Calculated properties

Formula & Symmetry & Case & Functional & Calculated bandgap [eV] \\
\hline
LiCdI3 & R3m & no spin & r2SCAN+rVV10 & 2.13 \\